## MgCd$_{2}$Te$_{3}$ (Cmc2$_{1}$)
DFT (PBEsol) results
calculated minimum direct band gap: 1.262 eV

## CsRbInGaO$_{4}$ (I$\bar{4}$), pressure: 9 GPa
DD-r2SCANH+SOC results
calculated minimum direct band gap: 5.712 eV

## 2H-tungsten disulphide, sheared by +1.12% between the [11$\bar{2}$0] and [0001] axes
HSE06+D3 results
calculated minimum direct band gap: 2.325 eV
energy relative to the unstrained structure: 0.078 meV per atom
shear stress σ$_{s}$: 0.131 GPa
observed: unstrained WS2 (P63/mmc): smallest direct gap 1.98 eV (300 K, A exciton transition energy, exciton binding not added)

## In$_{2}$Al$_{2}$PAs$_{3}$ (P$\bar{4}$m2)
rev-vdW-DF2 results
calculated minimum direct band gap: 0.627 eV

## BaAg$_{2}$SiSe$_{4}$ (I$\bar{4}$2m), biaxial ε$_{∥}$ = +0.5%, (001) plane
HISS results
calculated minimum direct band gap: 2.264 eV
energy relative to the unstrained structure: 0.321 meV per atom
half-trace of the in-plane stress tensor (compression negative): 0.388 GPa

## MgHgZn$_{2}$Te$_{4}$ (P3m1)
BEEF-vdW results
calculated minimum direct band gap: 0.307 eV

## potassium calcium bromide (KCaBr$_{3}$) (Cmcm), biaxial ε$_{∥}$ = -0.75%, (001) plane
EV93 results
calculated minimum direct band gap: 5.157 eV

## LiBa$_{2}$AgAs$_{2}$ (P$\bar{6}$m2)
revM06 results
calculated minimum direct band gap: 2.440 eV

## CaCdZn2Se4 (Pmm2)
DD-PBE0 results
calculated minimum direct band gap: 2.410 eV

## zinc-blende ZnS (F$\bar{4}$3m)
HSE06 hybrid DFT results
calculated minimum direct band gap: 3.297 eV
observed: band gap 3.7 eV (sphalerite, 0 K)

## PtPbF$_{6}$ (R$\bar{3}$)
HSE06 hybrid DFT results
calculated minimum direct band gap: 4.562 eV
hole effective mass (harmonic mean over directions): 2.882 m_e

## SrGeP2O8 (C2/m), +1% uniaxial strain along [010], other dimensions held
HSE06 hybrid DFT results
calculated minimum direct band gap: 6.547 eV

## ZrSn$_{2}$S$_{6}$ (C2/m)
HISS results
calculated minimum direct band gap: 1.835 eV

## Al$_{2}$NP (P3m1)
mBJ results
calculated minimum direct band gap: 0.359 eV

## InAlB$_{2}$P$_{4}$ (Pmm2), pressure: 5 GPa
r2SCAN+D3(BJ) results
calculated minimum direct band gap: 0.575 eV

## In2Al2NP3 (Pmm2), +3% uniaxial strain along [010]
HISS results
calculated minimum direct band gap: 1.230 eV
energy relative to the unstrained structure: 7.833 meV per atom
σ (uniaxial, tension positive): 4.212 GPa

## LaHfNbO$_{6}$ (P$\bar{3}$1c)
vdW-DF3-opt1 results
calculated minimum direct band gap: 3.824 eV

## MgHfN$_{2}$ (R$\bar{3}$m), pressure: 10 GPa
HSE06 hybrid DFT results
calculated minimum direct band gap: 3.441 eV

## Au$_{2}$HgCl$_{3}$I (P1)
HSE06 hybrid DFT results
calculated minimum direct band gap: 2.458 eV

## SnSi$_{3}$ (Pmmn)
B1WC results
calculated minimum direct band gap: 1.115 eV

## caesium silver antimony chloride double perovskite
SCAN results
calculated minimum direct band gap: 2.581 eV

## Na$_{2}$ZnSnTe$_{4}$ (I$\bar{4}$)
HSE06 hybrid DFT results
calculated minimum direct band gap: 2.017 eV
hole effective mass (harmonic mean over directions): 0.449 m_e

## AlBN$_{2}$ (Pmc2$_{1}$), biaxial ε$_{∥}$ = -2.4%, (100) plane
HSE06 hybrid DFT results
calculated minimum direct band gap: 6.026 eV

## rhombohedral BaTiO3 (R3m), +0.75% uniaxial strain along [11-20]
optB88-vdW results
calculated minimum direct band gap: 2.773 eV
observed: unstrained BaTiO3 (P4mm): smallest direct gap 3.05 eV (298 K, optical absorption)